First-principles data

Compound, Space group, Functional, Calculated band gap Eg [eV]
LuPaSe4, P2/c, HSE06, 2.18